Calculated properties

According to r²SCAN+SOC, Si3Ge7 in R3m (+1% biaxial strain in the (0001) plane) has an energy relative to the unstrained cell of 2.629 meV/atom and a mean in-plane stress, positive in tension of 1.885 GPa.
According to vdW-DF2, Li$_3$YAs$_2$ in P$\bar{3}$m1 has a hole mass (harmonic mean over directions) of 0.281 m_e.
At the GGA-PBEsol level, LuZnPO in R$\bar{3}$m (-2.4% [1$\bar{1}$00] uniaxial strain) shows an energy relative to the unstrained cell of 4.635 meV/atom and a uniaxial stress, positive in tension of -4.011 GPa.
According to PET-OMat-S (machine-learned potential), LuGaSe$_2$ in R$\bar{3}$m (remark: without LO-TO splitting) has a highest zone-center phonon of 165 cm-1.